{"formula": "monoclinic hafnium(IV) oxide", "case": "As-on-O substitution (As_O), charge +2, spin 1/2, on the O site with 3 Hf at a mean 2.08 Å, about C1 symmetry, nucleus: Hf with 6 O at 2.02 to 2.29 Å and 1 As at 2.83 Å, 2.83 Å from the atom with the most spin", "xc": "PBEsol on HSE06 geometries", "remark": "this charge is never the stable one", "integrated spin magnetization in the atom's Voronoi volume [electrons]": 0.096}
{"formula": "gas-phase dissociative ionization e⁻ + SiMe(SiH3) → Si(SiH3)⁺ + CH3 + 2 e⁻", "xc": "PBE0-D3(BJ)//ωB97X-D3(BJ)", "remark": "not checked against measurements", "E_th (thermochemical, 0 K) [eV]": 10.74}
{"formula": "fluorite PtAl2(110) with a flat, clean surface", "case": "primitive surface cell", "xc": "r²SCAN + Boltzmann transport", "remark": "this method missed its lab check on pure metals", "1 - p (0 for a specular surface)": 0.359, "excess resistivity × film thickness per surface, thick-film limit, mean over current directions [μΩ cm nm]": 5.22, "thickness-normalized surface resistivity contribution, Δρ·t per surface, thick film, [11̄0] current direction [μΩ cm nm]": 4.11, "thickness-normalized surface resistivity contribution, Δρ·t per surface, thick film, [001] current direction [μΩ cm nm]": 6.32, "diffuse scattering fraction 1 - p before relaxation (0 for specular scattering)": 0.272, "(ρ_film − ρ_0)·t/2 for a thick film with two identical, totally diffuse surfaces [μΩ cm nm]": 14.54}
{"formula": "hydroxylated rutile SnO2(110), with 4.7 terminal OH and 4.7 bridging OH per nm², after replacing 2.3 OH per nm² by Cl", "case": "1.29 nm² cell", "xc": "r²SCAN+rVV10", "remark": "sensitive to the slab's thickness", "Q_Bader (mean, before modification) of surface Sn that ends up bonded to 1 added Cl [e]": 2.60, "q_Sn from Bader analysis, averaged over surface Sn with 1 bonded added Cl, after modification [e]": 2.53, "⟨d(Sn–O)⟩ of the intact back bonds before modification for surface Sn bonded to 1 of the added Cl atoms [Å]": 2.078, "mean bond distance from surface Sn carrying 1 added Cl to its back-bonded O neighbours, intact bonds, after modification [Å]": 2.073}
{"formula": "pristine Mo(110) surface", "case": "etch step NF3(g) → F (on 3 Mo) + NF2 (on 1 Mo) (NF3 breaking its N-F bond), 1.12 nm² cell", "xc": "r²SCAN+rVV10", "Bader charge of the reacting N atom in the activated complex [e]": 0.58, "Bader charge of the reacting F atom in the activated complex [e]": -0.35}
{"formula": "Ru(0001), with a quarter layer of O in hcp hollows (2×2)", "case": "F atom (bonded to Ru of the surface) of adsorbed atomic F, coverage 0.99 per nm²", "xc": "PBEsol ΔSCF on r²SCAN+rVV10 geometries", "remark": "its lab check passed, but had no case like this", "F 1s binding energy (referenced to the Fermi level, calibrated to one measured line) [eV]": 682.17}
{"formula": "the gas-phase dissociation GeMe(NH2)2⁺ → Ge(NH2)2 + CH3⁺", "xc": "ωB97M-V//ωB97X-D3(BJ)", "remark": "not checked against measurements", "dissociation energy (T = 0 K) [eV]": 4.86}
{"formula": "gas-phase dissociative electron attachment e⁻ + Al(MeCp)Me2 → Al(MeCp)Me⁻ (rearranged) + CH3", "xc": "B2GP-PLYP-D3(BJ)//ωB97X-D3(BJ)", "remark": "not checked against measurements", "E_th (thermochemical, 0 K) [eV]": 2.19}
{"formula": "reaction Ti(CH3CH(CH3)O)3(CH3C(CH3)O)* → Ti(CH3CH(CH3)O)3* + CH3C(CH3)O* on Si-terminated C49-TiSi2(021) (axes a < c < b)", "xc": "harmonic transition-state theory on rev-vdW-DF2", "remark": "this method missed its lab check on barriers; the surface itself rearranges; the barrier may be too low, as DFT didn't follow the whole path", "log10 of the reverse rate coefficient in s⁻¹ per surface site at 300 °C, for unit coverages of the reacting species": 0.7}
{"formula": "bare Ge(100), with buckled dimers (p(2×2))", "case": "surface Ge atom (bonded to H and 3 Ge; 0.7 Å below the adsorbate-free surface's top heavy atom) beside reacted B2H6 (rearranged), coverage 0.78 per nm²", "xc": "r²SCAN ΔSCF on r²SCAN+rVV10 geometries", "remark": "its lab check passed, but had no case like this; a 3p hole stands in for the 3d one; other products may be lower", "Ge 3d5/2 XPS peak position on a binding-energy scale zeroed at the adsorbate-free surface's vacuum level and calibrated with one measured line [eV]": 34.12, "binding energy offset of the germanium 3d5/2 photoemission peak from the substrate's own peak [eV]": 0.32, "initial-state term of ΔE_B(Ge 3d5/2) relative to the substrate line [eV]": 0.22, "relaxation contribution to the Ge 3d5/2 chemical shift with respect to the substrate peak [eV]": 0.10}
{"formula": "Lu/Ta co-substituted ZrO₂ (monoclinic, P21/c) with cation fractions of 6.25% and 6.25%, respectively", "case": "stress-free, one quasi-random Zr28Lu2Ta2O64 cell", "xc": "DFT (LDA)", "remark": "not checked against measurements", "energy above the polar orthorhombic phase (Pca2_1) [meV per formula unit]": -37.0}
{"formula": "fluorine–tungsten neutral-atom pair in isolation", "case": "lowest electronic state found, head-on collision, by centre-of-mass energy", "xc": "scalar-relativistic CCSD(T)", "remark": "not checked against measurements", "r_min(E = 300 eV) [Å]": 0.693, "r_min(E = 1000 eV) [Å]": 0.4944, "r_min(E = 3000 eV) [Å]": 0.338}